DFT results

According to r²SCAN, the (010) face of TaNbAsP (Imm2, orthorhombic) (d_slab = 5.1 Å) has an electronic density of states near the Fermi level (within about 0.2 eV) of 0.858 states/eV per atom. At the GGA-PBE level, the (010) surface of TiCuAl4 (Amm2) (7.9 Å film) shows an electronic density of states near the Fermi level (within about 0.2 eV) of 0.579 states/eV per atom. According to GGA-PBE, the (110) face of PtNiCu₂ (Pmm2, orthorhombic) (d_slab = 8.5 Å) has an electronic density of states near the Fermi level (within about 0.2 eV) of 1.079 states/eV per atom. According to GGA-PBE, Ti (Fm-3m) has an electronic density of states near the Fermi level (within about 0.2 eV) of 1.648 states/eV per atom and a ⟨vF⟩ of 3.549 10⁵ m/s. At the GGA-PBE level, the (112̄0) face of Nb₂MoCN₂ (P6̄m2, hexagonal) (d_slab = 5.9 Å) shows an electronic density of states near the Fermi level (within about 0.2 eV) of 0.653 states/eV per atom. According to LDA (VWN), a (101̄0) thin film of silver (about 7 Å thick, with indium in place of the outermost silver) (remark: doubtful) has an electronic density of states near the Fermi level (within about 0.2 eV) of 0.296 states/eV per atom. At the PBE+D3(BJ) level, Hf₂VSe₆ (C2/m, monoclinic) shows an electronic density of states near the Fermi level (within about 0.2 eV) of 0.515 states/eV per atom, a spin polarization ratio near the Fermi energy of 76.54 % and a maximum spin magnetic moment on a single atom of 1.241 Bohr magnetons. At the r2SCAN+rVV10 level, the (010) face of PtCu₃ (C2/m, monoclinic) (d_slab = 6.8 Å) shows an electronic density of states near the Fermi level (within about 0.2 eV) of 0.367 states/eV per atom. At the PW91 level, the (010) face of VMoGe₄ (P2₁/m, monoclinic) (d_slab = 6.9 Å) shows an electronic density of states near the Fermi level (within about 0.2 eV) of 0.760 states/eV per atom. According to GGA-PBE, the (100) face of CoCuAl₂ (Pmn2₁, orthorhombic) (d_slab = 8.2 Å) has an electronic density of states near the Fermi level (within about 0.2 eV) of 0.375 states/eV per atom. According to GGA-PBEsol, the (010) face of HfCoNiSi₂ (C2/m, monoclinic) (d_slab = 3.7 Å) (remark: doubtful) has an electronic density of states near the Fermi level (within about 0.2 eV) of 0.697 states/eV per atom. At the GGA-PBE level, ordered W₀.₈Mo₀.₂ (Fmmm, orthorhombic) shows an electronic density of states near the Fermi level (within about 0.2 eV) of 0.468 states/eV per atom.